First-principles data

Formula & Symmetry & Theory & Result \\
\hline
Rb2SrMnBr6 & Fm-3m & HSE06 hybrid DFT & calculated bandgap energy 4.92 eV \\
SrZn2AlGe & I4mm & r2SCAN meta-GGA & average volume of strontium atoms by Bader partitioning 18.9 Å^3; average volume of zinc atoms by Bader partitioning 20.0 Å^3; average volume of aluminum atoms by Bader partitioning 15.1 Å^3; average volume of germanium atoms by Bader partitioning 27.8 Å^3 \\
SrPtSi3 & I4mm & r2SCAN meta-GGA & enthalpy of formation -0.69 eV per atom \\
CaMn2Si2C & P4/mmm & r2SCAN meta-GGA & calculated bandgap energy 0.00 eV \\
C9H9N3O6RbS2V & P-1 & r2SCAN+rVV10 & cell volume per atom 11.6 Å^3/atom \\
MoSi & Cmcm & r2SCAN meta-GGA & Mo 4d PDOS at E_F (states/eV/Mo atom) 0.72; Si 3p PDOS at E_F (states/eV/Si atom) 0.080 \\
Ni5Zn2Sb & I4/mmm & r2SCAN meta-GGA & average volume of nickel atoms by Bader partitioning 11.6 Å^3; average volume of zinc atoms by Bader partitioning 11.2 Å^3; average volume of antimony atoms by Bader partitioning 16.2 Å^3 \\
K2Li2ZrO4 & C2/m & r2SCAN meta-GGA & electron effective mass m_e* along the b direction 0.60 m₀; conduction-band effective mass at 2° from the c axis 1.2 m₀; conduction-band effective mass 2° off the bc-plane normal 16 m₀ \\